Computed values

Within r2SCAN meta-GGA, NaGeSi5 in Pnma is found to have a bulk modulus of 78 GPa.